Simulation summary

crystal & space group & system & theory & remark & result \\
\hline
zirconium molybdenum carbide (Zr$_{2}$MoC$_{2}$) & P$\bar{6}$m2, hexagonal & on the lattice of Ti2MoC2 & r²SCAN & - & density of states N(E) averaged over approximately E$_{F}$ ± 0.2 eV 0.272 states/eV per atom \\
FeCo$_{4}$Pt intermetallic & P6/mmm, hexagonal & - & r2SCAN+rVV10 & doubtful: the average over energy may be far from the value at the Fermi level itself, and can even change the other way & density of states N(E) averaged over approximately E$_{F}$ ± 0.2 eV 0.695 states/eV per atom \\
europium bismuth antimonide (Eu$_{2}$BiSb$_{2}$) & Immm, orthorhombic & - & GGA-PBEsol & - & a 4.404 Å; cell parameter along the b axis 7.678 Å; cell length c 8.781 Å; mass per unit volume 8.461 g/cm^3; nearest-neighbor distance averaged over all atoms 3.183 Å; shortest Bi nearest-neighbour distance 3.187 Å \\
manganese rhodium cobalt silicide (MnRhCoSi) & F$\bar{4}$3m, cubic & - & MACE-MPA-0 (machine-learned potential) & - & bulk modulus 206 GPa \\